DFT results

r2SCAN run on Ca3BeN2O (P4/mmm) (remark: without LO-TO splitting) finished: highest zone-center phonon = 1249 cm-1
r2SCAN run on monoclinic Ba₆Se₃TeS₂ (No. 12) finished: calculated band gap = 2.24 eV
HSE06 run on rhombohedral strontium nitride bromide (No. 160), using the Ca₂NBr cell parameters finished: calculated smallest direct gap = 2.811 eV
PBEsol run on MnFe2Ni (R-3m) (remark: doubtful) finished: volume = 10.3 Å³/atom
PBEsol run on hexagonal MgZn₂Se₃ (magnesium zinc selenide) (No. 186) (remark: without LO-TO splitting) finished: highest zone-center phonon = 331 cm-1
PBEsol run on CsRbTe (P4/nmm) finished: calculated smallest direct gap = 1.897 eV
PET-OMat-S (machine-learned potential) run on Ca3BrCl5 (Amm2) (remark: without LO-TO splitting) finished: highest zone-center phonon = 223 cm-1
HSE06 run on tetragonal CuHg₂GaS₄ (copper mercury gallium sulfide) (No. 82) finished: calculated band gap = 1.02 eV
B1WC run on rhombohedral Bi₆WO₁₂ (bismuth tungsten oxide) (No. 148) finished: calculated smallest direct gap = 3.679 eV
r2SCAN run on tetragonal Mg-Ni-Pt-Pd compound Mg₆NiPtPd₄ (No. 139), -0.8% [001] uniaxial strain finished: mean transverse strain = 0.327 %
HSE06 run on rhombohedral RbYIn₂F₆ (rubidium yttrium indium fluoride) (No. 146) (remark: doubtful) finished: lowest optical phonon at the zone centre (negative if imaginary) = 28.64 cm⁻¹
PBE0 run on monoclinic Be₄Li₂NaKSb₂P₂ (No. 8) (remark: doubtful: it includes the strain energy of another functional's geometry) finished: energy of mixing from KNaLi2Be4P4 and KNaLi2Be4Sb4 in the C2/m structure = 30.33 meV/atom